{"formula": "Ba₁₄Ir₃Au₆", "sg": "P3m1, no. 156", "xc": "r2SCAN", "electrons per atom (filled shells, Ba 5p)": 6.0, "band centre from the Fermi level (filled shells, Ba 5p) [eV]": -14.22, "electrons per atom (filled shells, Ir 5d)": 8.8, "band centre from the Fermi level (filled shells, Ir 5d) [eV]": -2.03, "electrons per atom (filled shells, Au 5d)": 9.9, "band centre from the Fermi level (filled shells, Au 5d) [eV]": -4.66}